Calculated properties

When tetragonal Y5Ag [P4/mmm, no. 123] is calculated with r2SCAN+rVV10 (remark: doubtful: it includes the strain energy of another functional's geometry), the heat of formation is -0.06 eV per atom.